{"compound": "bare Ru(0001) surface relative to amorphous HfO2 with 6.7 OH nm⁻²", "system": "initial uptake of tetraisopropoxohafnium with no inhibitor, precursor at 10 Pa", "method": "transition-state theory on r2SCAN+rVV10 (no better than guessing on published processes)", "remark": "this method missed its lab check on sticking probabilities; first steps on ideal surfaces, not a film's selectivity; one patch of a glass that a learned potential made; this approach missed its lab check on selectivity; uptake on HfO2 may be too high; uptake on Ru(0001) may be too high", "log10 of the uptake rate on Ru(0001) over that on HfO2 (150 °C)": 0.0, "log10 of the uptake rate on Ru(0001) over that on HfO2 (250 °C)": 0.0, "log10 of the uptake rate on Ru(0001) over that on HfO2 (350 °C)": 0.0}